DFT results

With r²SCAN, we obtain for Mg on Ga's site next to Sn on Ga's site in wurtzite GaN (P63mc) (charge 0) (remark: such values missed their lab check, which had only other elements) a ΔE_B(Ga 2p) w.r.t. perfect bulk (initial-state approx., 1 atom, 3.5 Å from defect center) of -0.18 eV, a ΔE_B(Ga 2p) w.r.t. perfect bulk (initial-state approx., 1 atom, 3.9 Å from defect center) of -0.11 eV, an initial-state chemical shift of the Ga 2p binding energy with respect to the defect-free host, averaged over 2 atoms located 4.2 Å from the center of the defect of -0.20 eV and an initial-state chemical shift of the Ga 2p binding energy with respect to the defect-free host, averaged over 2 atoms located 4.5 Å from the center of the defect of -0.21 eV.